1. strontium diiodide (R-3m): HSE06+D3 calculated band-gap energy 4.81 eV
2. Zr5Mo (P4/mmm), (110) surface, 4.7 Å film: GGA-PBEsol calculated band-gap energy 0.00 eV
3. ZrHfSe3Te (C2/m), 2D slab, 2-layer: HISS calculated band-gap energy 0.81 eV
4. Pd3K2Te4 (Fmmm), (110) surface, film thickness 11.4 Å: HSE06 hybrid DFT calculated band-gap energy 0.00 eV
5. NbTa10, slab model of the (001) surface, ≈7-Å-thick layer, film plane {510} in the underlying cubic frame, outermost Ta exchanged for V: HSE06 hybrid DFT calculated band-gap energy 0.00 eV
6. SnCaGe3O9 (C2): GGA-PBEsol calculated band-gap energy 2.96 eV
7. Cd4AsSe2I (I-42m), (100) surface, 12.4 Å film: GGA-PBEsol calculated band-gap energy 1.01 eV
8. FeMoV2 (Fm-3m), (110) surface, film thickness 4.1 Å: HSE06 hybrid DFT calculated band-gap energy 0.00 eV